SiI2CH3 adsorbed on Si/Ti-terminated Ti5Si3(0001) by rev-vdW-DF2 (remark: the program warned about an electronic state) → nearest surface Ti distance from adsorbate Si 2.56 Å, nearest surface Ti distance from adsorbate I 2.91 Å, maximum C-H bond length within the adsorbate 1.12 Å, carbon–silicon bond length in the adsorbate 1.91 Å, silicon–iodine bond length in the adsorbate 2.61 Å
step (CH3)2NNH2* + O* → CH3N(CH2)NH2* + OH* on Ru(0001) with a preadsorbed O coverage of 9.8 nm⁻², 1.02 nm² of surface per periodic cell by rev-vdW-DF2 → length of the breaking C-H bond in the transition state 1.71 Å, forming H-O bond distance at the TS 1.04 Å, rigid-slab imaginary frequency at the first-order saddle point, given as a positive number 96 cm⁻¹, q_ads(TS), net Bader charge 0.05 e, ZPE correction to the forward barrier -0.14 eV
α-quartz silicon(IV) oxide, Sn_Si-S_O, charge +3, spin 1/2, about C1 symmetry, nucleus: Sn with 3 O at 1.91 to 2.24 Å and 1 Si at 2.62 Å, part of the defect, 3.54 Å from the atom with the most spin by HSE06 → net spin within the atom's Voronoi cell 0.001 electrons, site-projected net spin of p character (PAW sphere) 0.001 electrons, d-projected spin magnetization within the atom's PAW sphere 0.001 electrons
rhombohedral LaAlO3 (space group R-3c), Ti on Al's site, net spin 0 μB at charge +1 and 1 μB at charge 0 by HISS → offset ΔQ of the potential energy curve minima for charge states +1 and 0 1.83 amu^½ Å, max. atomic displacement, +1/0 0.10 Å
P21/c monoclinic phase of ZrO2 with Al dopants on 6.25% of cation sites and W co-dopants on 3.12%, relaxed lattice parameters and positions (zero stress), one Zr29Al2WO64 SQS, no configurational averaging by HSE06 on r2SCAN+rVV10 geometries (remark: not checked against measurements) → relative energy (polar Pca2_1 phase = 0) -53.2 meV per formula unit
diamond-cubic germanium, Fe_Ge defect, at the measured lattice, charge -2, spin 2, about D2d symmetry, nucleus: Ge with 1 Fe at 2.40 Å and 3 Ge at 2.44 to 2.45 Å, 2.4 Å from the atom with the most spin, mean of 4 alike by DD-PBE0 on HSE06 geometries (remark: the isotropic part lacks core polarization) → isotropic component of the germanium-73 hyperfine tensor -4.26 MHz, anisotropic ⁷³Ge hyperfine coupling constant b (A∥ = a + 2b) -0.15 MHz
elementary step CH2CCHNCH2* → CH2CCHNCH* + H* on the Al/Cu-terminated θ-CuAl2(101) surface by rev-vdW-DF2 (remark: not checked against measurements) → ΔE of reaction with adsorbates at infinite separation 0.49 eV
bare Pd(111), O atom (in C6H5CoO; bonded to C) of the adsorbed product of the step CoCp(CO)2 → Co(C5H5)(CO)* + CO*, coverage 0.95 per nm² by r2SCAN on r2SCAN+rVV10 geometries (remark: may be in another magnetic state; the product may have lower forms) → net Bader charge of the oxygen atom in the ground state -1.15 e, Bader charge on core-ionised O, counting the hole's positive charge -0.75 e, change in adsorbate Bader electron population from the ground state to the core-hole state (overestimates electron transfer) 0.86
a bilayer of boron phosphide on WSSe (S-W-Se from the bottom) in AbA Ca stacking, sites lettered from the bottom, anions in capitals, strained to a common lattice by rev-vdW-DF2 with spin-orbit coupling (remark: not checked against measurements) → calculated bandgap energy 0.50 eV
gaseous Si(OH)(OtBu)3, name: tris(tert-butoxy)(hydroxy)silane by G0W0@ωB97X-D3(BJ)//ωB97X-D3(BJ) → IE of occupied level 19, numbered from the top with degenerate levels merged 18.7 eV, IE of occupied level 20, numbered from the top with degenerate levels merged 19.7 eV
rhombohedral barium metatitanate, Ag_Ba defect, under the most favourable growth conditions for the dopant, Δμ_Ag = 0 eV and Δμ_Ba = -5.79 eV relative to the elemental phases by r2SCAN with HSE06 band edges + a polaron self-interaction correction (remark: not checked against measurements) → formation energy at the VBM for charge state 0 2.17 eV
ordered Hf0.5Zr0.5O2 (space group P-1), Cr_i defect, atomically ordered alloy by r2SCAN (remark: this charge state isn't settled) → dNN(Cr–O) at q = 0 2.00 Å, dNN(Cr–O) at q = -1 2.00 Å
vanadium disilicide (space group P6222), free-standing (10-11) nanofilm (thickness 0.41 nm), 9-layer slab, Si-terminated on both sides, outermost Si–Si interlayer spacing 0.60 Å before relaxation, transport along [1-210] at 300 K by RPBE on rescaled r2SCAN geometries (remark: not checked against measurements) → ballistic Landauer conductance per unit width at μ − EF = -0.2 eV 2.08 G₀/nm, ballistic Landauer conductance per unit width at μ − EF = -0.1 eV 2.17 G₀/nm, ballistic Landauer conductance per unit width at μ − EF = +0.1 eV 1.77 G₀/nm, ballistic Landauer conductance per unit width at μ − EF = +0.2 eV 2.21 G₀/nm
amorphous Ga-Zn-O with Ga:Zn = 1:1, Zn atom (bonded to 4 O; 3.30 Å from the defect) at an O vacancy holding two H (charge 0; as two H on metals; the missing O was bonded to 2 Ga and 1 Zn; nearest metals Ga at 1.7 Å, Ga at 2.0 Å, Zn at 2.4 Å, Zn at 3.0 Å and Zn at 3.3 Å) by r2SCAN (remark: such values missed their lab check; a learned potential made the glass) → ⁶⁷Zn quadrupolar coupling constant C_Q -18.2 MHz, asymmetry ηQ of the quadrupole coupling tensor 0.86
tantalum heminitride (space group P-31m), diffusion of interstitial B, ground state B on a N site with the N kicked out, highest saddle point for in-plane migration in (001), B coordinated by 6 Ta by r2SCAN → shortest boron-tantalum distance 2.00 Å, B offset from the nearest ideal Ta position 1.50 Å, B jump distance 3.06 Å
Zr2Al2O7 (amorphous), one Ar atom, at one cell's bottleneck, in a ring of 4 Al, 1 Zr and 5 O atoms, centred 2.17 Å from the nearest atom of the undisturbed glass, closest contact Ar to O 2.39 Å by transition-state theory on r2SCAN+rVV10 (remark: not checked against measurements; a learned potential made the glass; bonds of the glass change; a lower path may be missing; uncertain by an order of magnitude or more; a real film may be far more permeable) → log10(P in mol/m/s/Pa) for the given cell, dilute-gas regime, 25 °C -103.6, log10(P in mol/m/s/Pa) for the given cell, dilute-gas regime, 200 °C -70.7, log10(P in mol/m/s/Pa) for the given cell, dilute-gas regime, 400 °C -54.0
monoclinic ZrO2 (space group P21/c), Mn on Zr's site, charge -2, spin 5/2, about C1 symmetry, nucleus: Zr with 7 O at 1.97 to 2.33 Å, 3.85 Å from the atom with the most spin by r2SCAN on HSE06 geometries (remark: not checked against measurements) → CQ(⁹¹Zr) -21.7 MHz
hydroxylated hexagonal La2O3(0001), with 10.0 OH per nm², Si atom (in Cl3Si; bonded to 3 Cl, and to O of the surface) of reacted SiCl4 (split into Cl3Si (on O) and Cl (on La)), coverage 0.83 per nm² by r2SCAN on r2SCAN+rVV10 geometries (remark: one of several forms of this termination; the surface is metastable, as it has a lower form; other products may be lower) → net Bader charge of the silicon atom in the ground state 2.98 e
fluorinated monoclinic HfO2(-111) with a surface F density of 18.3 × 10¹⁴ cm⁻², Co atom (bonded to 5 C and Co; one of 2 alike) of intact adsorbed dicobalt hexacarbonyl tert-butylacetylene, surface coverage 0.76 nm⁻² by r2SCAN on r2SCAN+rVV10 geometries (remark: the surface is metastable, as it has a lower form; a bond of the surface opens; less sure, as electrons probably drifted into a level that the hole pulls down) → Bader charge on core-ionised Co, counting the hole's positive charge 0.40 e, change in adsorbate Bader electron population from the ground state to the core-hole state (overestimates electron transfer) 0.05
subsurface N interstitial in tetragonal MoSi2(110), Mo/Si-terminated, energetically most favourable site up to 2.15 Å into the slab, at 1.9 N atoms per square nanometre by BEEF-vdW on rescaled rev-vdW-DF2 geometries (remark: the same calculation in rev-vdW-DF2 missed its lab check on pure metals; a host atom moved far off its site) → nitrogen absorption energy (gas reference: NH3 minus 3/2 H2, negative for exothermic uptake) 1.87 eV, energy with respect to surface-adsorbed N 2.22 eV
(0001) face of beta-Si3N4 carrying 6.0 NH2 sites and 6.0 NH sites per nm², band of the antisymmetric Mo-F stretch of F bonded to Mo (mixed with the motion of the slab's own bonds; 2 modes per cell) at the reacting site after the step N-H* + MoF6 → N-MoF5* + HF, cell covering 1.5 square nanometres by PBEsol (remark: other bonds also changed, which the equation doesn't show; the product may have lower forms) → mean bond length ⟨r⟩ of the stretching bonds 1.893 Å
a-In2O3, O atom (bonded to 3 In at 2.08 to 2.23 Å), non-defective cell, melt-quench realization 7 by HSE06 on r2SCAN geometries (remark: such values missed their lab check; a learned potential made the glass) → NQCC C_Q for ¹⁷O -3.64 MHz
gas-phase ligand exchange Rh(C2H4)2(acac) + SiH2Cl2 → Rh(C2H4)2Cl + SiH2ClOC(CH3)(CHC(CH3)(O)), acac: acetylacetonate by r2SCAN-D4//ωB97X-D3(BJ) (remark: not checked against measurements; the saddle lies below the separated products) → activation enthalpy ΔH‡ at 298 K for the singlet pathway from isolated reactants 60.0 kJ/mol
fragmentation SiBr3CH3(a) → SiBr3(a) + CH3(a) on (210)-oriented TiSi with silicon termination (axis convention b < c < a) by harmonic transition-state theory on r2SCAN+rVV10//rev-vdW-DF2 (remark: the same calculation in rev-vdW-DF2 missed its lab check on barriers; only an estimate, as no saddle converged) → log₁₀ of the forward rate constant kf (s⁻¹) at 200 °C 2.7, log₁₀ of the forward rate constant kf (s⁻¹) at 300 °C 4.5, log₁₀ of the forward rate constant kf (s⁻¹) at 400 °C 5.8, 300 °C reverse rate constant per site at unit coverages, log10(k/s⁻¹) -0.9, log10 of the probability of reaction per surface impingement from the gas at 300 °C -5.8